{"formula": "a-Al2O3 (7.2 OH/nm²)", "case": "reaction [C6H6N]* + MoO2Cl2 → Cl* + [C6H6N]MoO2Cl at a full inhibitor layer of aniline (bound by aniline + OH* → C6H6N* + H2O; 4.5 per nm²), 1.11 nm² of surface per supercell", "xc": "rev-vdW-DF2//r²SCAN+rVV10", "remark": "not checked against measurements; one patch of a glass that a learned potential made; the slab has a lower form", "ΔE_rxn (separated reactants → separated products) [eV]": 0.17}
{"formula": "amorphous HfO2 with 6.7 OH per nm²", "case": "C atom (bonded to 3 H and C) of intact adsorbed SiMe3(OEt), coverage 0.84 per nm²", "xc": "PBEsol ΔSCF on r²SCAN+rVV10 geometries", "remark": "its lab check passed, but had no case like this; one small patch, and a learned potential made the glass", "carbon 1s ionisation energy referred to the adsorbate-free surface's vacuum level after calibration against a single measured line [eV]": 289.65}
{"formula": "Ru(C2H5)(CO)* dissociation into Ru(C2H5)* and CO* on Ru(10-11)", "xc": "rev-vdW-DF2", "dTS(Ru-C), breaking bond [angstrom]": 2.53, "ν‡ (magnitude of the imaginary frequency, fixed slab) [cm^-1]": 69, "net Bader charge of the adsorbate at the transition state [e]": -0.35, "ΔZPE‡ (forward) [eV]": 0.01}
{"formula": "appearance of Cl⁺ from gaseous HfCl3Br under electron impact (co-products: HfCl2Br + 2 e⁻)", "xc": "r²SCAN-D4//ωB97X-D3(BJ)", "remark": "not checked against measurements", "reaction threshold energy from thermochemistry at 0 K [eV]": 18.27}
{"formula": "interstitial C near the interface of SiO2 on 4H-SiC(11-20)", "case": "0.9 Å into the amorphous SiO2 from interface 1, bonded to 1 C + 1 O at charge +2, bonded to 1 O at charge -2", "xc": "TASK", "remark": "one site in one model; a metastable level in HSE06; includes a wider rearrangement of the stack; the defect moves or rebonds away from this site; not converged with the cell's size; its depth differs with its charge; the same calculation in HSE06 missed its lab check", "Et − Ev (0/-1), 4H-SiC [eV]": 2.95, "Et − Ev (-1/-2), 4H-SiC [eV]": 2.11}
{"formula": "one added water molecule (whole or as two hydroxyls) in amorphous Ga-Zn oxide (Ga:Zn = 2:1)", "case": "at a site beside a void where it rests at charge 0 as two hydroxyls, with O bonded to Zn at 2.03 Å, Zn at 2.10 Å, Zn at 2.11 Å, and O bonded to Ga at 1.88 Å, Zn at 2.09 Å", "xc": "HISS", "remark": "a learned potential made the glass; not checked against measurements, and a related check on crystals missed; one site in one model", "dissociation energy ΔE_diss (intact molecule → two hydroxyls) [eV]": -0.20}
{"formula": "amorphous In-Ga-Zn oxide (In:Ga:Zn = 4:2:3)", "case": "O atom (bonded to 1 Ga and 2 Zn; 2.69 Å from the defect) at an O vacancy holding one H (charge +1; as H on metal; the missing O was bonded to 2 In and 1 Zn; nearest metals In at 2.0 Å, Zn at 2.1 Å, In at 2.1 Å, Ga at 3.5 Å and In at 3.5 Å)", "xc": "r2SCAN", "remark": "such values missed their lab check; a learned potential made the glass; the sign means little, as η is near 1", "nuclear quadrupole coupling constant C_Q of ¹⁷O [MHz]": -3.33, "asymmetry parameter η of the electric field gradient tensor": 0.97}
{"formula": "reaction Ti(cyclo[CCHCHCHCH])* → Ti* + cyclo[CCHCHCHCH]* on Si-terminated TiSi(210) (axes b < c < a)", "xc": "r²SCAN+rVV10//rev-vdW-DF2", "remark": "the same calculation in rev-vdW-DF2 missed its lab check", "forward activation barrier from the adsorbed reactant [eV]": 1.60}
{"formula": "LiO3Ta", "sg": "R3c", "case": "LiNbO3-type phase, under pure shear stress on (11-20) along [1-100]", "xc": "r2SCAN", "bond distance r_Ta–O (bond with the largest elongation, shear strain 0%) [angstrom]": 2.068, "bond distance r_Ta–O (bond with the largest elongation, shear strain 1.4%) [angstrom]": 2.081, "bond distance r_Ta–O (bond with the largest elongation, shear strain 3.5%) [angstrom]": 2.104, "bond distance r_Ta–O (bond with the largest elongation, shear strain 7%) [angstrom]": 2.157, "bond distance r_Ta–O (bond with the largest elongation, shear strain 10.5%) [angstrom]": 2.223, "bond distance r_Ta–O (bond with the largest elongation, shear strain 14%) [angstrom]": 2.322}
{"formula": "NiSi(111) surface reaction SiIN(C(CH3)(NCH(CH3)2))(CH(CH3)2) → SiN(C(CH3)(NCH(CH3)2))(CH(CH3)2) + I (Ni/Si termination, all species adsorbed)", "xc": "harmonic transition-state theory on RPBE//rev-vdW-DF2", "remark": "the surface itself rearranges; the saddle has no imaginary mode on a rigid slab", "200 °C forward rate constant, log10(k/s⁻¹)": 13.0, "300 °C forward rate constant, log10(k/s⁻¹)": 13.1, "400 °C forward rate constant, log10(k/s⁻¹)": 13.1}
{"formula": "amorphous InGaZnO4 of low density (5.24 g/cm³)", "case": "O atom (bonded to 1 In, 1 Ga and 1 Zn; 2.80 Å from the defect) at an O vacancy holding one H (charge -1; as H on metal; the missing O was bonded to 2 Ga and 2 Zn; nearest metals Ga at 1.8 Å, Zn at 2.5 Å, Ga at 2.9 Å, In at 3.3 Å and Zn at 3.5 Å)", "xc": "r2SCAN", "remark": "such values missed their lab check; a learned potential made the glass; it may ionize in a larger cell; metals trap two of the electrons, and in HSE06 such forms are almost never as stable as charge +1; includes a lasting rearrangement of the glass", "nuclear quadrupole coupling constant C_Q of ¹⁷O [MHz]": -5.20, "asymmetry parameter η of the electric field gradient tensor": 0.88}
{"formula": "wurtzite GaN", "sg": "P63mc", "case": "N-site vacancy, charge 0, spin 1/2, about Cs symmetry, nucleus: Ga with 4 N at 1.94 to 1.95 Å, 5.57 Å from the atom with the most spin, mean of 4 alike", "xc": "r²SCAN on HSE06 geometries", "remark": "the sign means little, as η is near 1", "e²qQ/h for ⁶⁹Ga [MHz]": -2.03}